* hydrogenated amorphous silicon carbonitride (SiCN:H) with 39% H (modelled as Si36N22C28H54), reaction Si-CH3 + NH3 → Si-NH2 + CH4 of one molecule with one Si-CH3 bond, at one 1.87 Å bond picked as typical, with the attacked Si bonded to 2 N and 2 C, and the leaving C to 3 H and 1 Si at angles of 107°, 111° and 115° to the bond, in the product: r²SCAN+rVV10 (remark: the glass is a bond-switching model) Bader charge of the attacked Si 2.99 e, Bader charge of the molecule's N -1.64 e
* a-SiN:H with 20 at.% H (Si<sub>44</sub>N<sub>62</sub>H<sub>26</sub> model), reaction Si-H + H2 → Si-H + H2 of one molecule with one Si-H bond, at one 1.45 Å bond picked as typical, with the attacked Si bonded to 1 H and 3 N, and the leaving H to 1 Si, in the product: r²SCAN+rVV10 (remark: the glass is a bond-switching model) Bader charge of the attacked Si 2.98 e, Bader charge of the molecule's attacking H -0.67 e
* PSG with a cation fraction P/(P + Si) of 1/9 (model Si<sub>32</sub>P<sub>4</sub>O<sub>74</sub>), reaction Si-O + HBr → Si-Br + H-O of one molecule with one Si-O bond, single site picked for low TS energy, d(Si–O) = 1.63 Å, attacked Si coordination 4 O, leaving O coordination 2 Si, ∠Si–O–Si = 127°, results at the TS: r²SCAN+rVV10 (remark: the glass is a bond-switching model) Bader charge of the attacked Si 3.20 e, Bader charge of the leaving O -1.55 e, Bader charge of the molecule's Br -0.62 e, Bader charge of the transferred H 0.61 e
* hydrogenated amorphous silicon carbide (a-SiC:H, 42 at.% H, Si<sub>40</sub>C<sub>44</sub>H<sub>60</sub> cell), reaction Si-CH3 + H2O → Si-OH + CH4 of one molecule with one Si-CH3 bond, at one 1.89 Å bond picked as typical, with the attacked Si bonded to 4 C, and the leaving C to 3 H and 1 Si at angles of 104°, 109° and 122° to the bond, at the transition state: r²SCAN+rVV10 (remark: the glass is a bond-switching model) Bader charge of the attacked Si 2.75 e, Bader charge of the leaving C -0.53 e, Bader charge of the molecule's O -1.34 e, Bader charge of the transferred H 0.54 e
* a-Si<sub>3</sub>N<sub>4</sub>, reaction Si-N + NH3 → Si-NH2 + H-N of one molecule with one Si-N bond, at one 1.65 Å bond picked for a low transition state and for a low product, with the attacked Si bonded to 4 N, and the leaving N to 3 Si at angles of 118° and 132° to the bond, with the molecule beside it, before it reacts: r²SCAN+rVV10 (remark: a learned potential made the glass) Bader charge of the attacked Si 3.10 e, Bader charge of the leaving N -2.32 e, Bader charge of the molecule's N -1.50 e, Bader charge of the transferred H 0.42 e
* bridged organosilica glass (SiCOH) with 25% CH<sub>2</sub> and 75% O bridges (simulated as Si<sub>32</sub>C<sub>16</sub>O<sub>48</sub>H<sub>32</sub>), reaction Si-C + NH3 → Si-NH2 + H-C of one molecule with one Si-C bond, before reaction, with the molecule adjacent to one 1.88 Å bond selected for low transition-state energy, the Si under attack bound to 1 O and 3 C, the leaving C to 2 H and 2 Si at 103°, 112° and 120° from the bond: r²SCAN+rVV10 (remark: the glass is a bond-switching model) Bader charge of the attacked Si 2.95 e, Bader charge of the leaving C -1.33 e, Bader charge of the molecule's N -1.39 e, Bader charge of the transferred H 0.47 e
* a-SiOCN containing 11 at.% H (Si<sub>40</sub>O<sub>40</sub>N<sub>18</sub>C<sub>10</sub>H<sub>14</sub> cell), reaction Si-C + HF → Si-F + H-C of one molecule with one Si-C bond, at one 1.98 Å bond picked for a low product, with the attacked Si bonded to 3 O and 1 C, and the leaving C to 2 H and 2 Si at angles of 101°, 102° and 140° to the bond, in the product: r²SCAN+rVV10 (remark: the glass is a bond-switching model) Bader charge of the attacked Si 3.27 e, Bader charge of the leaving C -0.80 e, Bader charge of the molecule's F -0.85 e, Bader charge of the transferred H 0.11 e
* a-SiO<sub>2</sub>, reaction Si-O + H2O → Si-OH + H-O of one molecule with one Si-O bond, at one 1.65 Å bond picked for a low product, with the attacked Si bonded to 4 O, and the leaving O to 2 Si at an angle of 157° to the bond, with the molecule beside it, before it reacts: r²SCAN+rVV10 (remark: a learned potential made the glass) Bader charge of the attacked Si 3.28 e, Bader charge of the leaving O -1.63 e, Bader charge of the molecule's O -1.36 e, Bader charge of the transferred H 0.67 e
* a-Si<sub>4</sub>O<sub>5</sub>N<sub>2</sub>, reaction Si-N + HF → Si-F + H-N of one molecule with one Si-N bond, at one 1.73 Å bond picked as typical, with the attacked Si bonded to 2 O and 2 N, and the leaving N to 3 Si at angles of 131° and 131° to the bond, with the molecule beside it, before it reacts: r²SCAN+rVV10 (remark: a learned potential made the glass) Bader charge of the attacked Si 3.19 e, Bader charge of the leaving N -2.29 e, Bader charge of the molecule's F -0.80 e, Bader charge of the transferred H 0.75 e
* organosilica glass (SiCOH) with equimolar CH3 and Si (model composition Si<sub>22</sub>C<sub>22</sub>O<sub>33</sub>H<sub>66</sub>), reaction Si-O + HBr → Si-Br + H-O of one molecule with one Si-O bond, in the reaction product, for a 1.63 Å bond chosen as representative, where the Si under attack was bound to 3 O and 1 C and the departing O to 2 Si at 130° to the bond: r²SCAN+rVV10 (remark: the glass is a bond-switching model) Bader charge of the attacked Si 3.02 e, Bader charge of the leaving O -1.44 e, Bader charge of the molecule's Br -0.70 e, Bader charge of the transferred H 0.60 e
* silicon oxycarbide (amorphous, 9 at% C, 0 at% H, model formula Si<sub>42</sub>C<sub>10</sub>O<sub>64</sub>), reaction Si-C + NH3 → Si-NH2 + H-C of one molecule with one Si-C bond, at one 1.97 Å bond picked as typical, with the attacked Si bonded to 3 O and 1 C, and the leaving C to 4 Si at angles of 100°, 110° and 111° to the bond, at the transition state: r²SCAN+rVV10 (remark: the glass is a bond-switching model) Bader charge of the attacked Si 3.12 e, Bader charge of the leaving C -2.65 e, Bader charge of the molecule's N -1.43 e, Bader charge of the transferred H 0.46 e
* Si<sub>36</sub>O<sub>75</sub>H<sub>6</sub> model of amorphous SiO<sub>2</sub> with a 1:6 OH-to-Si ratio, reaction Si-O + HCl → Si-Cl + H-O of one molecule with one Si-O bond, before the molecule arrives, at one 1.64 Å bond selected for its low-energy transition state, attacked Si coordinated to 4 O, leaving O to 2 Si at 125° to that bond: r²SCAN+rVV10 (remark: the glass is a bond-switching model) Bader charge of the attacked Si 3.26 e, Bader charge of the leaving O -1.63 e
* hydrogenated amorphous silicon (a-Si:H) containing 10% hydrogen (H<sub>12</sub>Si<sub>108</sub> supercell), reaction Si-Si + NH3 → Si-NH2 + H-Si of one molecule with one Si-Si bond, at one 2.36 Å bond picked as typical, with the attacked Si bonded to 4 Si, and the leaving Si to 4 Si at angles of 88°, 102° and 111° to the bond, at the transition state: r²SCAN+rVV10 (remark: a learned potential made the glass; other bonds change too; a higher saddle may lie on the way) Bader charge of the attacked Si 0.08 e, Bader charge of the leaving Si 0.08 e, Bader charge of the molecule's N -1.47 e, Bader charge of the transferred H -0.33 e
* amorphous organosilicate dielectric (SiCOH) averaging 0.33 methyl groups per silicon atom (simulated as Si<sub>30</sub>C<sub>10</sub>O<sub>55</sub>H<sub>30</sub>), reaction Si-CH3 + H2 → Si-H + CH4 of one molecule with one Si-CH3 bond, transition state of attack on Si bonded to 3 O and 1 C, at one 1.84 Å bond chosen for a low-energy TS, the leaving C linked to 3 H and 1 Si with angles of 109°, 110° and 115° to that bond: r²SCAN+rVV10 (remark: the glass is a bond-switching model; other bonds change too) Bader charge of the attacked Si 3.19 e, Bader charge of the leaving C -0.54 e, Bader charge of the molecule's attacking H -0.51 e, Bader charge of the transferred H 0.12 e
* porous organosilicate glass (SiCOH) with two methyl groups to three Si (modelled as Si27C18O45H54), reaction Si-O + HF → Si-F + H-O of one molecule with one Si-O bond, at one 1.62 Å bond picked for a low transition state, with the attacked Si bonded to 3 O and 1 C, and the leaving O to 2 Si at an angle of 136° to the bond, before the molecule comes: r²SCAN+rVV10 (remark: the glass is a bond-switching model) Bader charge of the attacked Si 3.15 e, Bader charge of the leaving O -1.64 e
* a-Al<sub>2</sub>SiO<sub>5</sub>, reaction Si-O + H2O → Si-OH + H-O of one molecule with one Si-O bond, at one 1.61 Å bond picked for a low transition state, with the attacked Si bonded to 4 O, and the leaving O to 1 Si and 1 Al at an angle of 122° to the bond, with the molecule beside it, before it reacts: r²SCAN+rVV10 (remark: a learned potential made the glass; other bonds change too) Bader charge of the attacked Si 3.23 e, Bader charge of the leaving O -1.62 e, Bader charge of the molecule's O -1.39 e, Bader charge of the transferred H 0.68 e
* a-SiO_x with x = 1.75 (simulation cell: Si<sub>40</sub>O<sub>70</sub>), reaction Si-Si + H2O → Si-OH + H-Si of one molecule with one Si-Si bond, at one 2.29 Å bond picked for a low transition state and as typical, with the attacked Si bonded to 3 O and 1 Si, and the leaving Si to 3 O and 1 Si at angles of 100°, 109° and 120° to the bond, before the molecule comes: r²SCAN+rVV10 (remark: the glass is a bond-switching model) Bader charge of the attacked Si 2.51 e, Bader charge of the leaving Si 2.43 e
* a-Si<sub>2</sub>N<sub>2</sub>O, reaction Si-N + NH3 → Si-NH2 + H-N of one molecule with one Si-N bond, at the product geometry, for one 1.75 Å bond chosen as representative, which had 4 N around the attacked Si and 3 Si around the leaving N, at 90° and 151° to the bond: r²SCAN+rVV10 (remark: a learned potential made the glass) Bader charge of the attacked Si 3.13 e, Bader charge of the leaving N -1.99 e, Bader charge of the molecule's N -1.66 e, Bader charge of the transferred H 0.45 e
* amorphous hydrogenated silicon carbonitride (a-SiCN:H) containing 21 at.% hydrogen (Si<sub>46</sub>N<sub>32</sub>C<sub>26</sub>H<sub>28</sub> model), reaction Si-H + NH3 → Si-NH2 + H2 of one molecule with one Si-H bond, at one 1.49 Å bond picked for a low product, with the attacked Si bonded to 1 H, 2 N and 1 C, and the leaving H to 1 Si, before the molecule comes: r²SCAN+rVV10 (remark: the glass is a bond-switching model) Bader charge of the attacked Si 2.87 e, Bader charge of the leaving H -0.67 e
* a-SiBCN containing 8 at.% H (Si<sub>28</sub>B<sub>24</sub>N<sub>54</sub>C<sub>8</sub>H<sub>10</sub> cell), reaction Si-N + HF → Si-F + H-N of one molecule with one Si-N bond, at one 1.83 Å bond picked for a low product, with the attacked Si bonded to 3 N and 1 C, and the leaving N to 1 B and 2 Si at angles of 97° and 127° to the bond, in the product: r²SCAN+rVV10 (remark: the glass is a bond-switching model) Bader charge of the attacked Si 3.05 e, Bader charge of the leaving N -1.95 e, Bader charge of the molecule's F -0.88 e, Bader charge of the transferred H 0.43 e